Simulation summary

According to GGA-PBEsol, Mo4CoS8 (space group P3m1) has a bulk modulus B of 48 GPa.
According to r²SCAN, Ga4CrV7N4 (space group C2/m) has a total magnetic moment per atom of 0.00 μB/atom.